## VSI(100) slab in Pnma, orthorhombic
r2SCAN+rVV10 results
surface energy: 0.1 J/m^2

## Ba2NiZn2P3 in P63/mmc, hexagonal
r2SCAN meta-GGA results
bulk modulus: 68 GPa

## RbFeO2 in R-3c, rhombohedral
r2SCAN+U results
formation energy per atom: -1.8 eV atom⁻¹

## CuVF4 in Immm
r2SCAN+U results
volume per atom: 12 Å³ per atom

## Mo2PdCu in P4/nmm, tetragonal
r2SCAN meta-GGA results
volume per atom: 15 Å³ per atom

## Ta4Mn5CoAl2 in P-4m2, tetragonal
r2SCAN meta-GGA results
volume per atom: 14 Å³ per atom

## K4FeTe3 in P213, cubic
r2SCAN meta-GGA results
volume per atom: 39 Å³ per atom

## Ni3Pd5Te in C2/m, monoclinic
DFT (PBEsol) results
formation energy per atom: -0.1 eV atom⁻¹

## TiMnP in P-62m
r2SCAN meta-GGA results
crystallographic density Dx: 5.76 g/cm³
formation energy with respect to competing phases: 31 meV/atom
atomization energy per atom: 4.79 eV atom⁻¹
Fermi-level density of states: 0.44 per eV per atom

## Zr3Cd2B4(0001) slab in P-3m1, trigonal
r2SCAN meta-GGA results
surface energy: 0.9 J/m^2

## FeGa(201) slab in P4/mmm, tetragonal
r2SCAN meta-GGA results
electron work function: 4.3 eV

## Mn2CoAl in F-43m
r2SCAN meta-GGA results
magnetization M: 0.5 μB per atom
expt.: saturation moment per atom 0.487 μB (inverse Heusler, arc-melted)

## Sc2ZnAl3(111) slab in Fmmm, orthorhombic
r2SCAN meta-GGA results
electron work function: 4.0 eV

## Ga2RuOS2 in I4/mmm, tetragonal
r2SCAN+rVV10 results
crystallographic density Dx: 6.49 g/cm³
formation energy with respect to competing phases: 343 meV/atom
atomization energy per atom: 4.38 eV atom⁻¹
Fermi-level density of states: 0.16 per eV per atom

## Sr2TaP2 in Pnma, orthorhombic
r2SCAN meta-GGA results
crystallographic density Dx: 5.29 g/cm³
formation energy with respect to competing phases: 88 meV/atom
atomization energy per atom: 4.72 eV atom⁻¹
Fermi-level density of states: 0.13 per eV per atom

## Zr2Mn3Fe in Ama2, orthorhombic
r2SCAN meta-GGA results
bulk modulus: 85 GPa

## MnV4O5 in Cmcm, orthorhombic
r2SCAN+U results
volume per atom: 10 Å³ per atom

## Rb3MnGa2O6(OH)4 in P2
DD-r2SCANH with spin-orbit coupling results
theoretical band-gap energy: 3.7 eV

## Mn2CuAl(211) slab in Fm-3m, cubic
r2SCAN meta-GGA results
electron work function: 4.4 eV

## YNi2C2 in Cmcm, orthorhombic
r2SCAN meta-GGA results
magnetization M: 0.0 μB per atom

## CaMg15Si8 in R3m
r2SCAN meta-GGA results
theoretical band-gap energy: 0.3 eV

## ErNi2ScO5 in P-1, triclinic
r2SCAN+U results
remark: 4f moments left out
magnetization M: 0.0 μB per atom

## ZrSeS in P3m1, trigonal
r2SCANh results
volume per atom: 25 Å³ per atom

## ZnZrN2 in Pna21
r2SCAN meta-GGA results
rigidity modulus: 44 GPa
E: 120 GPa

## Ni2Rh2O5 in Pba2, orthorhombic
r2SCAN+U results
formation energy per atom: -1.0 eV atom⁻¹

## fluorite-type CoF2
r2SCAN+U results
bulk modulus: 139 GPa
expt.: CoF2 (P42/mnm): bulk modulus 102 GPa

## CdCr2SeS3 in Imm2, orthorhombic
r2SCAN meta-GGA results
volume per atom: 20 Å³ per atom

## TiCrMnC in P4/nmm, tetragonal
r2SCAN meta-GGA results
theoretical band-gap energy: 0.0 eV

## NiAlSi in P-62m, hexagonal
r2SCAN meta-GGA results
formation energy per atom: -0.4 eV atom⁻¹

## BiTiSiO5 in P1
r2SCAN+U+rVV10 results
crystallographic density Dx: 5.67 g/cm³
formation energy with respect to competing phases: 88 meV/atom
Fermi-level density of states: 0.03 per eV per atom

## Bi2FePdO6 in P1, triclinic
r2SCAN+U+rVV10 results
theoretical smallest valence-to-conduction band separation at the same k-point: 0.85 eV

## Ba4Mn2TaSbO11F in Cmc21, orthorhombic
r2SCAN meta-GGA results
altermagnetic (AM) stabilisation energy ΔE = min(E_non-AM) − min(EAM): -12.1 meV per magnetic atom